single-layer SnS-type Pb2SSe with upper Pb/S and lower Pb/Se atoms, fixed-lattice uniform reversal
functional: r2SCAN+rVV10
remark: not checked against measurements
switching barrier: 1.50 meV per 4-atom cell

an SnS-type monolayer of PbSnSSe (Sn and S above, Pb and Se below), uniform polarization reversal at fixed lattice
functional: r2SCAN+rVV10
remark: not checked against measurements
switching barrier: 63.67 meV per 4-atom cell

SnS-type SnGeSeTe monolayer with Ge and Te on top and Sn and Se on the bottom, fixed-lattice uniform reversal
functional: LDA
remark: not checked against measurements
switching barrier: 1.56 meV per 4-atom cell